Simulation summary

compound, system, theory, remark, result
bilayer of GaSe-type GaInTe2 (Te-In-Ga-Te from the bottom) on GaSe-type GaInTe2 (Te-Ga-In-Te from the bottom) sliding from AbbA BccB to AbbA CaaC stacking, "sites lettered from the bottom, anions in capitals", rev-vdW-DF2, not checked against measurements, lattice constant (fixed at the lone layer's) 4.205 Å; change in the electrostatic potential step (vacuum above minus below) 71.4 mV; switchable 2D polarization (half the magnitude of the change in the vertical dipole per area) 0.316 pC/m; 2D elastic constant C11 of one layer 49.5 N/m; 2D elastic constant C12 of one layer 11.6 N/m
4-layer GaS in the AbbA-BaaB-AccA-CaaC stacking order, "sites lettered from the bottom, anions in capitals", r2SCAN+rVV10, -, lattice constant (fixed at the lone layer's) 3.576 Å
a 4-layer stack of GaSe in AbbA BaaB AbbA BaaB stacking, "sites lettered from the bottom, anions in capitals", r2SCAN+rVV10, -, lattice constant (fixed at the lone layer's) 3.751 Å
a bilayer of BiTeCl (Te-Bi-Cl from the bottom) sliding from AbC AbC to AbC BcA stacking, "sites lettered from the bottom, anions in capitals", LDA, not checked against measurements, lattice constant (fixed at the lone layer's) 4.183 Å; change in the electrostatic potential step (vacuum above minus below) 81.0 mV; switchable 2D polarization (half the magnitude of the change in the vertical dipole per area) 0.358 pC/m; sliding barrier (out of AbC AbC stacking) 25.23 meV per unit cell; sliding barrier per area (out of AbC AbC stacking) 1.665 meV/Å²; sliding barrier (out of AbC BcA stacking) 18.94 meV per unit cell
bilayer of α-In2Se3-type Ga2Te3 (fourfold side down) on α-In2Se3-type Ga2Te3 (fourfold side up) sliding from AcBbA BcCaB to AcBbA CaAbC stacking, "sites lettered from the bottom, anions in capitals", r2SCAN+rVV10, "not checked against measurements; a layer's own planes slip at some shifts, so it may keep its form only by symmetry", lattice constant (fixed at the lone layer's) 4.093 Å; change in the electrostatic potential step (vacuum above minus below) 75.2 mV; switchable 2D polarization (half the magnitude of the change in the vertical dipole per area) 0.333 pC/m; interlayer binding energy 15.58 meV/Å²
bilayer of α-In2Se3-type Al2Te3 (fourfold side up) on α-In2Se3-type Al2Te3 (fourfold side down) sliding from AbBcA BcAaB to AbBcA CaBbC stacking, "sites lettered from the bottom, anions in capitals", optB86b-vdW, not checked against measurements, lattice constant (fixed at the lone layer's) 4.090 Å
a bilayer of ZrSSe (S-Zr-Se from the bottom) on ZrSSe (Se-Zr-S from the bottom) sliding from AcB CaB to AcB AbC stacking, "sites lettered from the bottom, anions in capitals", r2SCAN+rVV10, not checked against measurements, lattice constant (fixed at the lone layer's) 3.733 Å; magnitude of the electrostatic potential step across a lone ZrSSe layer on this lattice 0.072 V; change in the electrostatic potential step (vacuum above minus below) 13.8 mV; switchable 2D polarization (half the magnitude of the change in the vertical dipole per area) 0.061 pC/m; interlayer binding energy 15.88 meV/Å²; sliding barrier 12.29 meV per unit cell
6-layer stack of BN in Ab Bc Ca Bc Ca Bc stacking, "sites lettered from the bottom, anions in capitals", LDA, not checked against measurements, lattice constant (fixed at the lone layer's) 2.489 Å; electrostatic potential step (vacuum above minus below) 147.6 mV; out-of-plane 2D polarization (positive upward) 1.307 pC/m
bilayer of SnSSe (Se-Sn-S from the bottom) on SnSSe (S-Sn-Se from the bottom) sliding from AbC AcB to AbC BaC stacking, "sites lettered from the bottom, anions in capitals", optB86b-vdW, not checked against measurements, lattice constant (fixed at the lone layer's) 3.751 Å; change in the electrostatic potential step (vacuum above minus below) -24.0 mV; switchable 2D polarization (half the magnitude of the change in the vertical dipole per area) 0.106 pC/m; 2D elastic constant C11 of one layer 67.7 N/m; 2D elastic constant C12 of one layer 16.4 N/m
6L WSe2 with AbA-BcB-CaC-AbA-CaC-AbA stacking, "sites lettered from the bottom, anions in capitals", LDA, not checked against measurements, lattice constant (fixed at the lone layer's) 3.252 Å; electrostatic potential step (vacuum above minus below) -199.1 mV; out-of-plane 2D polarization (positive upward) -1.763 pC/m